Simulation summary

[r²SCAN] CoSi₂ (Fm3̄m), decohesion at a (111) layer of scandium atoms substituting for cobalt, fluorite-type structure, 2.05 Sc per nm² or 1 per 4 primitive cells of the plane, neutral cell, cut between atomic planes 1.53 Å apart, with Si outermost on both sides (remark: not checked against measurements): segregation energy per Sc atom from the bulk to the relaxed fracture surface (negative for an embrittler) = -2.21 eV, relative change in relaxed work of separation with respect to the pure crystal = -21.6 %, relaxed W_sep (total for the two surfaces) = 2.63 J/m²